[rigid-ion Morse (force field)] tetragonal strontium calcium zirconium oxide SrCa₃Zr₄O₁₂ (space group P4̄2m, #111) (remark: doubtful: the cell and its end members may not have kept one structure): excess enthalpy over a mechanical mixture of I4/mcm SrZrO₃ and I4/mcm CaZrO₃ = 3.426 meV atom⁻¹